Calculated properties

When InBiSe2 (space group C2/c) is calculated with WC, the density of states within about 0.2 eV of the Fermi level is 0.196 states/eV per atom. When AlRuNi2C (space group P4/mmm) is calculated with MACE-MPA-0 (machine-learned potential) (remark: without LO-TO splitting), the highest zone-center phonon frequency is 412 cm⁻¹. When MnPt9Au2 (space group P4/mmm) is calculated with BEEF-vdW, the formation energy is -0.09 eV per atom. When CuSnNS (space group R-3m) is calculated with TASK, the density of states within about 0.2 eV of the Fermi level is 0.205 states/eV per atom.